DFT results

Compound & Space group & Functional & Result \\
\hline
AgS2 & Pa-3, no. 205 & v2-sregTM & DOS near EF (about ±0.4 eV) 0.459 states/eV per atom \\
Ag2AsBa8P & C2/m, no. 12 & DFT (r2SCAN) & mean interatomic distance between phosphorus and its 6 nearest neighbouring atoms 3.190 Å; mean interatomic distance between arsenic and its 6 nearest neighbouring atoms 3.246 Å \\